Simulation summary

| Crystal | Case | Theory | Remark | Initial-state indium 1s core-electron binding energy minus its mean value in the film without defects [eV] | Initial-state indium 1s core-electron binding energy minus that of the same atom without the defect [eV] |
|---|---|---|---|---|---|
| amorphous InGaZnO4 (cooled at 270 K/ps) | In atom (with a share of the trapped electrons; neighbours O at 2.22, 2.25, 2.25, 2.28 and 2.30 Å; nearest metal Ga at 2.92 Å; 1.92 Å from the defect) at an O vacancy (charge 0; the missing O was bonded to 1 In, 1 Ga and 2 Zn; nearest metals Ga at 1.5 Å, In at 1.9 Å, Zn at 2.2 Å, Zn at 2.5 Å and In at 3.5 Å) | r2SCAN | not checked against measurements; a learned potential made the glass; with the core hole its sign may differ | 0.29 | 0.42 |